DFT results

- amorphous InGaZnO4 (cooled at 270 K/ps), In atom (with a share of the trapped electrons; neighbours O at 2.09, 2.10 and 2.15 Å; nearest metal In at 2.68 Å; 1.49 Å from the defect) at an O vacancy (charge 0; the missing O was bonded to 3 In and 1 Ga; nearest metals In at 1.5 Å, In at 2.1 Å, In at 2.4 Å, Ga at 2.8 Å and In at 3.7 Å): LAK on r2SCAN geometries (remark: such values missed their lab check, which had only other elements; a learned potential made the glass) ¹¹⁵In nuclear quadrupole coupling constant (C_Q) 250 MHz, η<sub>Q</sub> 0.23
- a free-standing (100) film of 5 cation layers cut from monoclinic (P21/c) HfO2, bare: PBEsol on r2SCAN+rVV10 geometries (remark: not checked against measurements) surface energy per unit area (mean of both faces) 2.04 J/m^2, energy measured from that of the bulk P21/c monoclinic structure 692.2 meV per cation, abs(E<sub>vac</sub>(top face) − E<sub>vac</sub>(bottom face)) 0.21 eV
- Si(111), with one H on each top Si atom, etch step (*Si)2SiF2 + H2O(g) → (*Si)SiF2(OH) + *SiH (H2O breaking the Si-Si back bond; once the site has reacted with 1 HF), 1.15 nm² cell: r2SCAN+rVV10 (remark: not checked against measurements) binding energy of the reactant on the surface before reaction (negative if bound) -0.23 eV, reaction energy referenced to the separated reactants -0.79 eV
- Mo [Im-3m], freestanding 3 nm thick membrane with (111) surface orientation, made, 33 monolayers, 300 K, transport along [10-1], projected onto atomic spheres: DFT-r2SCAN fraction of the ballistic conductance carried by layer 1 from the top 3.6 %, fraction of the ballistic conductance carried by layer 2 from the top 2.6 %, fraction of the ballistic conductance carried by layer 3 from the top 3.8 %, fraction of the ballistic conductance carried by layer 4 from the top 2.4 %, fraction of the ballistic conductance carried by layer 5 from the top 2.3 %, fraction of the ballistic conductance carried by layer 6 from the top 3.1 %
- silanol-terminated SiO<sub>2</sub>(101) in the α-cristobalite structure, α<sub>OH</sub> = 4.9 OH/nm² (single silanols only), reaction O-SiH2(NEt2)* + H2O + H2O → O-SiH2(OH)* + HNEt2 + H2O (co-reactant's ligand exchange; following O-H* + SiH2(NEt2)2 → O-SiH2(NEt2)* + HNEt2; the grafted Si is bonded to one O of the surface), in-plane supercell area 1.63 nm²: ωB97M-V//r2SCAN+rVV10 with a CCSD(T) cluster correction (remark: r2SCAN+rVV10 missed its lab check on barriers; a higher saddle may lie on the way) activation barrier relative to the adsorbed state 1.16 eV, ΔE<sub>TS</sub> with reactants at infinite separation as reference 0.14 eV, reverse barrier relative to an intermediate state 1.24 eV
- dissociation of TiBr<sub>3</sub>* into TiBr<sub>2</sub>* and Br* on the Si-terminated TiSi(210) surface (lattice parameters b < c < a): r2SCAN+rVV10//rev-vdW-DF2 (remark: this method puts whole depositions too far uphill) energy of reaction with all species adsorbed separately 0.52 eV
- the reaction cyclo[C(CHC)CH(O)CHCCHCH]* + O* → cyclo[C(CHC)CH(O)CHCCCH]* + OH* on Ru(10-11): harmonic transition-state theory on r2SCAN+rVV10//rev-vdW-DF2 (remark: the same calculation in rev-vdW-DF2 missed its lab check on barriers) log10(k<sub>f</sub>/s⁻¹) at 200 °C, per site at unit coverages -6.9, log10(k<sub>f</sub>/s⁻¹) at 300 °C, per site at unit coverages -3.4, log10(k<sub>f</sub>/s⁻¹) at 400 °C, per site at unit coverages -1.0, lg(k<sub>rev</sub>/s⁻¹) at 300 °C, site-normalised, unit coverages 1.1
- InN [P63mc], I2 stacking fault on (0001), under 3% compressive strain along the plane's normal, counting the work against that constant stress: PBEsol on r2SCAN geometries (remark: not checked against measurements) planar fault energy 99.3 mJ/m²
- clean W(110), reaction Ta(NMe2)5 → Ta(NMe2)4* + NMe2* (Ta(NMe2)5 = pentakis(dimethylamido)tantalum) at a full inhibitor layer of acetylacetone (enol) (bound by Hacac → C5H7O2* + ½ H2; 2.7 per nm²), less one molecule per cell,, in-plane cell area 1.48 nm²: rev-vdW-DF2//r2SCAN+rVV10 (remark: not checked against measurements; a product has no bond to the surface, and might desorb) energy of the adsorbed products relative to the separated reactants -0.80 eV
- Al<sub>3</sub>Zr<sub>4</sub> [P6/mmm], 0.2 at.% Zr-rich: PBEsol + transition-state theory with r2SCAN vibrations (remark: the same calculation in r2SCAN missed its lab check on diffusion in compounds; leaves out a mechanism that could be faster; a lower path may exist) activation energy for net-transport (non-tracer) diffusion of Al in the basal plane at 300 °C 2.28 eV, log10 D of Al (D in cm²/s, net transport, not tracer) at 100 °C, perpendicular to the c axis -34.2, log10 D of Al (D in cm²/s, net transport, not tracer) at 300 °C, perpendicular to the c axis -23.5, log10 D of Al (D in cm²/s, net transport, not tracer) at 400 °C, perpendicular to the c axis -20.5
- amorphous multicomponent oxide with In, Ga and Zn cations in a mole ratio of 2:1:1, O atom (bonded to 2 In and 2 Ga; to 1 In and 2 Ga without the defect; 3.02 Å from the defect) at an O vacancy holding one H (charge -1; as H on metal; the missing O was bonded to 1 In, 1 Ga and 2 Zn; nearest metals In at 1.8 Å, Zn at 2.0 Å, Zn at 2.3 Å, Ga at 2.7 Å and Ga at 3.5 Å): HSE06 on r2SCAN geometries (remark: such values missed their lab check; a learned potential made the glass; it may ionize in a larger cell; metals trap two of the electrons, and in HSE06 such forms are almost never as stable as charge +1) ¹⁷O quadrupolar coupling constant C_Q 3.63 MHz
- amorphous Si3N4 with 4.3 NH2 and 4.3 NH per nm², reaction C2H3O2* + H2O → AcOH + OH* at a full inhibitor layer of acetic acid (bound by AcOH + NH2* → C2H3O2* + NH3; 4.3 per nm²), 1.16 nm² cell: r2SCAN+rVV10 (remark: this method missed its lab check on layers' densities and losses; its edge-sharing tetrahedra may be unusually reactive; one patch of a glass that a learned potential made; the slab has a lower form) energy of the adsorbed products relative to the separated reactants -0.94 eV, ΔE, separated reactants → separated products -0.06 eV, ΔE<sub>des</sub> (gaseous product) 0.88 eV